First-principles data

When RuO(cymene) adsorbed on Ru(0001) (cymene: p-cymene) is calculated with rev-vdW-DF2, the minimum Ru-Ru bond length between adsorbate and surface is 2.62 Å, the shortest interfacial O–Ru bond, adsorbate O to surface Ru is 2.03 Å, the longest intra-adsorbate Ru-C bond length is 2.25 Å, the maximum C–C bond distance in the adsorbate is 1.54 Å and the intramolecular Ru–O bond length of the adsorbed species is 2.03 Å.